DFT results

## NpS [Fm-3m, #225], (001) plane strained biaxially by +2.4%
SevenNet-0 (machine-learned potential) results
lowest optical phonon at the zone centre (negative if imaginary): 181.7 cm⁻¹

## ordered GaI0.5Br0.5 [C2/m, #12]
HSE06+D3 results
volume: 35.8 Å³/atom

## ordered Y2Hf1.5Zr1.5O9 [Cm, #8]
DFT (PBEsol) results
volume: 13.9 Å³/atom

## Zr3PtS8 [P-3m1, #164]
rev-vdW-DF2 results
mean electron mass: 0.59 m_e

## V5Te4 [I4/m, #87], external pressure of 3 GPa
HSE06 hybrid DFT results
remark: doubtful
largest spin moment on one atom: 2.520 μB

## MoTi5ZrN7 [R3m, #160]
SevenNet-l3i5 (machine-learned potential) results
remark: without LO-TO splitting
top optical phonon: 582 cm-1

## CoGe [P6_3/mmc, #194], starting from the wurtzite structure
DFT (PBEsol) results
density of states within about 0.2 eV of the Fermi level: 0.960 states/eV per atom
mean Fermi velocity: 3.152 10⁵ m/s
energy relative to the C2/m structure: 528.9 meV/atom

## MnFe4Al3 [P4/mmm, #123], [001] axis strained by +2%, remaining dimensions unchanged
DFT-LDA results
uniaxial stress, positive in tension: 6.172 GPa

## Li2AgCl [Cmcm, #63]
DFT-LDA results
volume: 16.3 Å³/atom

## TiCo5 [F-43m]
vdW-DF-cx+SOC results
remark: doubtful
density of states within about 0.2 eV of the Fermi level: 1.282 states/eV per atom
largest spin moment on one atom: 1.668 μB
largest orbital moment on one atom, in size: 0.088 μB

## Ga2SiSe [I-42d]
DFT-LDA results
mean electron mass: 0.06 m_e

## LiCoC2O6 [R-3, #148]
r2SCAN meta-GGA results
elastic Debye temperature: 684.0 K